First-principles data

[DFT-r2SCAN] amorphous InGaZnO₄, Zn atom (bonded to 5 O; 3.90 Å from the defect) at an O vacancy (charge 0; the missing O was bonded to 1 In, 1 Ga and 1 Zn; nearest metals Zn at 1.6 Å, Ga at 1.9 Å, In at 1.9 Å, Ga at 2.6 Å and Ga at 3.0 Å) (remark: not checked against measurements; a learned potential made the glass; with the core hole its sign may differ): initial-state Zn 1s binding-energy shift (relative to its element's mean in the defect-free film) = -0.36 eV, initial-state Zn 1s binding-energy shift (relative to the same atom without the defect) = -0.08 eV